NaLiZnTe2 (space group I-4m2) | LDA | formation energy -0.7 eV/atom
SiSbTe3 (space group Cm), Cm order with 63% unlike pairs | r2SCAN+rVV10 | formation energy 0.0 eV/atom
orthorhombic Si5C (space group Fmmm) | SG4 (remark: doubtful: it includes the strain energy of another functional's geometry) | formation energy 0.5 eV/atom
rhombohedral Bi4S3Te3 (space group R3m) | r2SCAN+D4 (remark: doubtful: it includes the strain energy of another functional's geometry) | formation energy -0.4 eV/atom
monoclinic barium calcium tungsten oxide (space group C2/m) | optB88-vdW | formation energy -3.3 eV/atom
orthorhombic Zr2Co2Ag intermetallic (space group Immm) | PBEsol | formation energy -0.2 eV/atom
rhombohedral Ga2In2P3As (space group R3m) | r2SCAN | formation energy -0.4 eV/atom
monoclinic WMo2Al8 intermetallic (space group C2/m) | PET-MAD-S 1.6 (machine-learned potential) | formation energy -0.3 eV/atom
orthorhombic silver gallium diselenide (space group Ibam) | PBEsol | formation energy -0.3 eV/atom; vs measured: AgGaSe2 (I-42d): formation enthalpy -239.4 kJ/mol (298 K, EMF)
orthorhombic scandium indium telluride ScIn2Te4 (space group Imma) | SOGGA (remark: doubtful: it includes the strain energy of another functional's geometry) | formation energy -0.5 eV/atom
tetragonal CrPt4Ni3 intermetallic (space group I4/mmm) | TM (remark: doubtful: it includes the strain energy of another functional's geometry) | formation energy -0.2 eV/atom
orthorhombic cobalt disilicide (space group Pnnm) | r2SCAN | formation energy -0.1 eV/atom; vs measured: CoSi2 (Fm-3m): formation enthalpy -99 kJ/mol, or -0.342 eV/atom (298 K)
Eu2CN2Cl2 (space group C2/m) | r2SCAN | formation energy -1.8 eV/atom
tetragonal Cd2Zn2S2TeSe (space group P4/mmm) | HSE06 | formation energy -0.4 eV/atom
BaPbPCl (space group R3m) | TM | formation energy -1.2 eV/atom
rhombohedral lanthanum thallium telluride LaTlTe2 (space group R-3m) | PBEsol | formation energy -1.1 eV/atom
hexagonal Fe6BGe2 (space group P-62m) | AM05 (remark: doubtful: it includes the strain energy of another functional's geometry) | formation energy -0.2 eV/atom
Ba2ZrSnO6 (space group P4/mmm) | PBEsol | formation energy -2.9 eV/atom
PdPt2CoGe2 (space group P-6m2) | MS1 (remark: doubtful: it includes the strain energy of another functional's geometry) | formation energy -0.2 eV/atom
monoclinic Ir4Zn3In3 intermetallic (space group P2/m) | r2SCAN | formation energy -0.1 eV/atom
cubic CdNiC6N6 (space group Fm-3m) | PBEsol | formation energy 0.5 eV/atom
orthorhombic TaAu2 intermetallic (space group Cmmm) | WC (remark: doubtful: it includes the strain energy of another functional's geometry) | formation energy 0.1 eV/atom
tetragonal PbCo2Ce2GeH2 (space group P4mm) | PBEsol | formation energy -0.4 eV/atom
monoclinic CoPd2 intermetallic (space group C2/m), FM spin arrangement | AM05 (remark: doubtful: it includes the strain energy of another functional's geometry) | formation energy 0.0 eV/atom
tetragonal copper uranium oxide Cu4UO5 (space group I4/m) | r2SCAN+D4 | formation energy -1.4 eV/atom
trigonal tungsten tin carbide WSn4C5 (space group P3m1) | PBEsol | formation energy 0.8 eV/atom
rhombohedral barium zirconium phosphide BaZrP2 (space group R-3m) | SCAN+rVV10 | formation energy -1.3 eV/atom
Sr2AlNbO6 (space group C2/m) | r2SCAN (remark: doubtful: it includes the strain energy of another functional's geometry) | formation energy -3.3 eV/atom
orthorhombic NbIrCo2 intermetallic (space group Amm2) | SevenNet-0 (machine-learned potential) | formation energy -0.3 eV/atom
Zn2Hg2SSe2Te (space group Amm2) | PBEsol | formation energy -0.4 eV/atom
trigonal Ta3Cr7FeAl intermetallic (space group P3m1) | PBEsol | formation energy -0.1 eV/atom
monoclinic Fe2Ca2Ge2C (space group C2/m) | PET-OMat-S (machine-learned potential) | formation energy -0.4 eV/atom